According to LDA, a free-standing 2D crystal of ordered HfSe₀.₅Te₁.₅ (space group #6) (thickness of 3 layers) has an E_vac − EF of 5.09 eV.
According to PBEsol, a neutral Mn-on-Pd antisite in MnPdCu4 (space group F-43m) (24-atom cell, from the pure elements) has a defect formation energy of 1.26 eV.
At the PBEsol level, a neutral Ca-on-Cu antisite (site 1 of 3) in Ca₂Cu₄GaSi₃ (space group #115) (supercell size: 30 atoms) shows a near-Fermi-level density of states (DOS, window half-width ≈ 0.4 eV) of 0.380 states/eV per atom.
At the r²SCAN+rVV10 level, Al on the Pt site (next to 3 Mg and 6 Sn) in MgPtSn (space group #189) (1-in-9 replacement) (remark: doubtful) shows a ΔE_sub of 2.36 eV.
According to r2SCAN, Y₆AsSe₅ (space group #12) has a shortest interatomic distance d_min of 2.808 Å.
At the r2SCAN level, the (101) surface of Cr2Co (space group I4/mmm) (9.4 Å film) shows a near-Fermi-level density of states (DOS, window half-width ≈ 0.2 eV) of 1.117 states/eV per atom.
According to PBEsol, YScSi(001) surface (space group #139) (film thickness 7.6 Å) has a near-Fermi-level density of states (DOS, window half-width ≈ 0.2 eV) of 1.499 states/eV per atom.
At the r2SCAN level, Br on the P site (next to 3 Hf and 3 Zr) in HfZr₃Sb₂P₂ (space group #156) (1-in-8 replacement) shows an a-axis lattice constant of 3.868 Å, a c-axis lattice parameter of 13.18 Å, a ⟨d⟩ from the doped site to its 6 NNs of 2.781 Å and a relative change in volume per atom of 1.159 %.
At the PBEsol level, a (10-11) film of MgB2 (about 11 Å thick, with Sc for the outermost Mg) shows an E_vac − EF of 3.76 eV.
According to HSE06, Rh₂CoCu₂Al₅(010) surface (space group #38) (film thickness 8.3 Å) has a magnetization M of 0.14 Bohr magnetons per atom.
At the HSE06 level, a neutral H interstitial defect in Pb₂Sn₂SeTe₃ (space group #166) (32-atom supercell, elemental reference states) (remark: doubtful: it includes the strain energy of another functional's geometry) shows a defect formation energy of 1.48 eV.
According to HSE12, Ru₂NiAl₂(110) surface (space group #107) (film thickness 8.3 Å) has a near-Fermi-level density of states (DOS, window half-width ≈ 0.2 eV) of 0.305 states/eV per atom.